DFT results

* Mn2PtPd5 (P4/mmm): WC net magnetization 1.07 μB per atom
* W4S5Se3 (Pm), Pm site ordering, fraction of unlike pairs = 25%: LDA (VWN) (remark: doubtful: it includes the strain energy of another functional's geometry) energy relative to the Pm ordering with 35% unlike pairs -1.019 meV/atom